Calculated properties

compound	symmetry	system	theory	average outward relaxation of the first-neighbor shell around the defect [angstrom]	largest displacement magnitude among host-lattice atoms [angstrom]
TiTaAlC	P-3m1	neutral Ta vacancy, 32-atom cell	DFT (PBEsol)	-0.005	0.062
delta-TiH2	Fm-3m	neutral H vacancy, 48-atom cell	DFT (PBEsol)	-0.033	0.033
ordered Ga0.2Al0.8As	Imm2, orthorhombic	neutral vacancy on the As sublattice (V(As)) (next to 3 Al and 1 Ga), 30-atom simulation cell	DFT-LDA	-0.294	0.472
ordered In0.5Al0.5P0.75As0.25	Cm, monoclinic	neutral vacancy on the In sublattice (V(In)) (site 2 of 2), +0.5% biaxial epitaxial strain on (001) (ordered-phase indexing), 48-atom simulation cell	DFT (PBEsol)	-0.207	0.384
θ-CuGa2	-	neutral Cu-on-Ga antisite defect (Cu(Ga)), 24-atom simulation cell	DFT (r2SCAN)	-0.057	0.142
rock-salt tin antimonide	-	neutral vacancy on the Sn sublattice (V(Sn)), 32-atom simulation cell	DFT (r2SCAN)	0.032	0.032
HfZrTiN3	P3m1, trigonal	neutral vacancy on the Ti sublattice (V(Ti)), 24-atom simulation cell	DFT (PBE)	0.093	0.100
Zr2SSe3	Cm	neutral Se-on-S antisite, 36-atom cell	r²SCAN+D3(BJ)	0.029	0.029